DFT results

MACE-MPA-0 (machine-learned potential) run on Pb3GeO (Pm-3m) finished: isotropic aggregate VP = 3.123 km/s, isotropic aggregate VS = 1.297 km/s, elastic Debye temperature θD = 149.1 K
GFN1-xTB (tight binding) run on B6As5Sb (Pm) finished: isotropic aggregate VP = 7.366 km/s, isotropic aggregate VS = 4.568 km/s, elastic Debye temperature θD = 628.6 K
EAM (force field) run on intermetallic PdCo4Ag (F-43m) finished: isotropic aggregate VP = 5.133 km/s, isotropic aggregate VS = 2.540 km/s, elastic Debye temperature θD = 360.9 K
MACE-MPA-0 (machine-learned potential) run on beryllium peroxide (BeO2) (Pa-3) finished: isotropic aggregate VP = 9.070 km/s, isotropic aggregate VS = 4.081 km/s, elastic Debye temperature θD = 709.0 K
MACE-MPA-0 (machine-learned potential) run on Nb4Mn4Ni4Tl3Ga (P-43m), keeping the Nb4Mn4Ni4Al3Ga lattice finished: isotropic aggregate VP = 5.405 km/s, isotropic aggregate VS = 2.649 km/s, elastic Debye temperature θD = 371.3 K
r2SCAN meta-GGA run on intermetallic CaIn3 (Pm-3m), keeping the CaPb3 lattice finished: isotropic aggregate VP = 2.633 km/s, isotropic aggregate VS = 1.508 km/s, elastic Debye temperature θD = 160.8 K
SevenNet-0 (machine-learned potential) run on intermetallic V6NiGa (Pm-3) finished: isotropic aggregate VP = 5.757 km/s, isotropic aggregate VS = 2.567 km/s, elastic Debye temperature θD = 363.4 K
PET-OMat-S (machine-learned potential) run on hafnium scandium gallium nitride (Hf6ScGaN) (F-43m) finished: isotropic aggregate VP = 4.077 km/s, isotropic aggregate VS = 2.157 km/s, elastic Debye temperature θD = 266.7 K
DFT (PBEsol) run on intermetallic Co6PtNi (C2/m) finished: isotropic aggregate VP = 5.884 km/s, isotropic aggregate VS = 3.161 km/s, elastic Debye temperature θD = 471.2 K
SevenNet-0 (machine-learned potential) run on BaSrScRuO6 (F-43m) (remark: not the ground state) finished: isotropic aggregate VP = 6.394 km/s, isotropic aggregate VS = 3.455 km/s, elastic Debye temperature θD = 481.5 K
DFT (PBEsol) run on EuMg2 (P6/mmm) finished: isotropic aggregate VP = 3.534 km/s, isotropic aggregate VS = 2.110 km/s, elastic Debye temperature θD = 231.1 K
PET-OMat-S (machine-learned potential) run on trimanganese silicide (Mn3Si) (Pm-3m) finished: isotropic aggregate VP = 5.356 km/s, isotropic aggregate VS = 3.154 km/s, elastic Debye temperature θD = 458.9 K
MACE-MPA-0 (machine-learned potential) run on intermetallic TiPdPb (F-43m) finished: isotropic aggregate VP = 3.551 km/s, isotropic aggregate VS = 1.627 km/s, elastic Debye temperature θD = 197.6 K
DFT (PBEsol) run on Zr2FeN (P63/mmc) finished: isotropic aggregate VP = 6.153 km/s, isotropic aggregate VS = 3.293 km/s, elastic Debye temperature θD = 451.2 K
DFT (PBEsol) run on intermetallic CrRu2Pt6 (C2/m) (remark: not the ground state) finished: isotropic aggregate VP = 4.802 km/s, isotropic aggregate VS = 2.389 km/s, elastic Debye temperature θD = 328.7 K
PET-MAD-S 1.6+D3(BJ) (machine-learned potential) run on potassium barium antimonide (KBaSb) (F-43m) finished: isotropic aggregate VP = 3.134 km/s, isotropic aggregate VS = 1.749 km/s, elastic Debye temperature θD = 162.4 K
PET-OMAD-S (machine-learned potential) run on Cu7Pb (Fm-3m) finished: isotropic aggregate VP = 4.200 km/s, isotropic aggregate VS = 1.965 km/s, elastic Debye temperature θD = 279.7 K
PET-OMat-S (machine-learned potential) run on intermetallic TiIrCuIn (F-43m), keeping the ZrIrCuIn lattice finished: isotropic aggregate VP = 3.310 km/s, isotropic aggregate VS = 0.759 km/s, elastic Debye temperature θD = 99.93 K
MACE-MPA-0 (machine-learned potential) run on cesium thorium bromide (Cs2ThBr6) (Fm-3m) finished: isotropic aggregate VP = 1.804 km/s, isotropic aggregate VS = 1.019 km/s, elastic Debye temperature θD = 96.01 K
MACE-MPA-0 (machine-learned potential) run on intermetallic Mn3FeRu12 (Im-3m) finished: isotropic aggregate VP = 6.426 km/s, isotropic aggregate VS = 3.693 km/s, elastic Debye temperature θD = 513.2 K
r2SCAN meta-GGA run on gadolinium dicarbide (GdC2) (C2/m) finished: isotropic aggregate VP = 4.947 km/s, isotropic aggregate VS = 2.618 km/s, elastic Debye temperature θD = 364.7 K
PET-OMat-S (machine-learned potential) run on intermetallic MnIrCoSn (F-43m) finished: isotropic aggregate VP = 4.756 km/s, isotropic aggregate VS = 2.406 km/s, elastic Debye temperature θD = 326.7 K
DFT (PBEsol) run on potassium samarium sulfide (KSmS2) (R-3m) finished: isotropic aggregate VP = 4.197 km/s, isotropic aggregate VS = 2.378 km/s, elastic Debye temperature θD = 264.9 K
DFT (PBEsol) run on Pt2GeSn (Fdd2) finished: isotropic aggregate VP = 3.990 km/s, isotropic aggregate VS = 1.799 km/s, elastic Debye temperature θD = 228.9 K
r2SCAN meta-GGA run on Ti6CrCo5 (Cmmm) finished: isotropic aggregate VP = 6.456 km/s, isotropic aggregate VS = 3.603 km/s, elastic Debye temperature θD = 504.1 K
SevenNet-l3i5 (machine-learned potential) run on barium uranium magnesium sulfide (Ba2UMgS6) (Fm-3m) finished: isotropic aggregate VP = 4.455 km/s, isotropic aggregate VS = 2.230 km/s, elastic Debye temperature θD = 251.7 K
PET-OMat-S (machine-learned potential) run on intermetallic AgNiSn (F-43m) finished: isotropic aggregate VP = 3.864 km/s, isotropic aggregate VS = 1.694 km/s, elastic Debye temperature θD = 214.4 K
PET-OMat-S (machine-learned potential) run on NiPt3 (Pm-3m), on the lattice of NiCd3 finished: isotropic aggregate VP = 2.352 km/s, isotropic aggregate VS = 1.181 km/s, elastic Debye temperature θD = 149.9 K
DFT (PBEsol) run on intermetallic Fe3CoNi2 (C2/m) finished: isotropic aggregate VP = 5.891 km/s, isotropic aggregate VS = 3.120 km/s, elastic Debye temperature θD = 470.2 K
DFT (PBEsol) run on intermetallic NiFe8Pt3 (P2/m) finished: isotropic aggregate VP = 4.907 km/s, isotropic aggregate VS = 2.475 km/s, elastic Debye temperature θD = 357.8 K
PET-MAD-S 1.6 (machine-learned potential) run on IrSe2 (Pa-3) finished: isotropic aggregate VP = 4.325 km/s, isotropic aggregate VS = 2.321 km/s, elastic Debye temperature θD = 291.8 K
PET-OMat-S (machine-learned potential) run on intermetallic AgInSn (F-43m), keeping the CuInSn lattice finished: isotropic aggregate VP = 3.989 km/s, isotropic aggregate VS = 1.262 km/s, elastic Debye temperature θD = 152.7 K